Calculated properties

Ga vacancy with added H near the interface of Al2O3 on As-terminated In0.5Ga0.5As(001), 5.4 Å inside the In0.5Ga0.5As from interface 1, where its top As-terminated (001) surface meets Al2O3 | HISS (remark: one site in one model; a metastable level in HSE06; includes a wider rearrangement of the stack; the same calculation in HSE06 missed its lab check) | thermodynamic charge-state transition energy (+2/+1) from the valence band top of In0.5Ga0.5As: 0.37 eV | thermodynamic charge-state transition energy (+1/0) from the valence band top of In0.5Ga0.5As: 0.26 eV | thermodynamic charge-state transition energy (0/-1) from the valence band top of In0.5Ga0.5As: 0.41 eV